1. InGaAlSbP₄ (space group Pm, #6): HSE06 (remark: doubtful: the cell and its end members may not have kept one structure) excess enthalpy over a mechanical mixture of Amm2 InGaAl₂P₄ and Amm2 InGaSb₂P₄ 62.73 meV atom⁻¹